How well do first-principles methods describe Mo3C2 (P63/mmc)?

### Lattice constant a
| source | value | notes |
|---|---|---|
| r2SCAN | 3.095 Å | calculated |
| measured | 3.01 Å | hP10 |
| measured | 3.02 Å | η (hexagonal), quenched from melt, 40 at.% total C, X-ray diffraction |

### Lattice constant c
| source | value | notes |
|---|---|---|
| r2SCAN | 14.69 Å | calculated |
| measured | 14.64 Å | hP10 |
| measured | 14.7 Å | η (hexagonal), quenched from melt, 40 at.% total C, X-ray diffraction |
| measured | 14.55 Å | η (hexagonal), annealed at 2000 C, 40 at.% total C, X-ray diffraction |

### Band gap
| source | value | notes |
|---|---|---|
| PBEsol | 0.00 eV | calculated |
| LAK | 0.00 eV | calculated |
| r2SCAN | 0.00 eV | calculated |
| SCAN | 0.00 eV | calculated |
| AM05 | 0.00 eV | calculated |
| LDA | 0.00 eV | calculated |
| measured | 0 eV | complex hexagonal, a metal, no gap |